According to GGA-PBEsol, Ge₂SbTe₄(110) in C2/m (slab thickness = 11.6 Å) has a work function of 4.61 eV.
According to r2SCAN+SOC, Ir₄Al(110) in I4/m (slab thickness = 8.5 Å) has a work function of 5.19 eV.
At the GGA-PBEsol level, PbTe₃(100) in P4/nmm (slab thickness = 11.2 Å) shows a work function of 4.32 eV.
At the r²SCAN level, the (110) surface of Ti2FePt in P4/mmm (4.0 Å film) shows a work function of 4.33 eV.
According to MVS, Ti₃CoS₆(112̄0) in R3̄ (slab thickness = 11.5 Å) has a work function of 5.53 eV.
According to HSE03, LaScP₂(112̄0) in R3̄m (slab thickness = 11.9 Å) has a work function of 3.71 eV.
At the r²SCAN level, CaCo₄Sn₆(001) in I4̄2m (slab thickness = 13.9 Å) shows a work function of 4.59 eV.
At the GGA-PBEsol level, Ni₅As₂(110) in Ibam (slab thickness = 10.3 Å) shows a work function of 4.65 eV.